Calculated properties

HSE06-D3(BJ)//r2SCAN+rVV10 run on Si(100)-(2×1), with one F on each dimer atom, etch step (*Si)2(*SiF)SiF + ClF(g) → (*Si)(*SiF)SiF2 + *SiCl (ClF breaking the Si-Si back bond), 1.18 nm² cell (remark: its k-points omit Γ, so the gap may be too wide) finished: calculated pre-reaction bandgap of the thin slab with surface states = 1.88 eV, highest occupied level of the slab relative to the vacuum level before reaction = -7.12 eV, lowest unoccupied level of the slab relative to the vacuum level before reaction = -5.24 eV, calculated electronic band gap of the thin slab in the transition structure, with surface states included = 1.01 eV, calculated electronic band gap of the product-adsorbed thin slab, with surface states included = 2.03 eV
HSE06-D3(BJ)//r2SCAN+rVV10 run on amorphous SiO2 surface with 1.4 free OH/nm², etch step (*O)3SiF + HF(g) + H2O(g) → (*O)2SiF2 + *OH + H2O(g) (HF breaking the Si-O back bond, with H2O as the proton's relay), Si center, neighbors before reaction F (1.58 Å), O (1.62 Å), O (1.64 Å) and O (1.66 Å), scission of the 1.66 Å bond, 1.45 nm² cell (remark: one patch of a glass that a learned potential made; one site of one small amorphous model; the surface is metastable, as it has a lower form) finished: calculated pre-reaction bandgap of the thin slab with surface states = 6.88 eV, highest occupied level of the slab relative to the vacuum level before reaction = -8.99 eV, lowest unoccupied level of the slab relative to the vacuum level before reaction = -2.11 eV, calculated electronic band gap of the thin slab in the transition structure, with surface states included = 6.72 eV
HSE06-D3(BJ)//r2SCAN+rVV10 run on amorphous Si3N4 with 4.3 F and 4.3 NH per nm², etch step (*N)2SiF2 + HCl(g) → (*N)SiClF2 + *NH (HCl breaking the Si-N back bond; once the site has reacted with 1 HF), at the Si that starts bonded to F at 1.58, F at 1.58, N at 1.72 and N at 1.74 Å, whose 1.72 Å bond breaks, 1.16 nm² cell (remark: its edge-sharing tetrahedra may be unusually reactive; one patch of a glass that a learned potential made; one site of one small amorphous model; the surface is metastable, as it has a lower form) finished: calculated electronic band gap of the product-adsorbed thin slab, with surface states included = 5.05 eV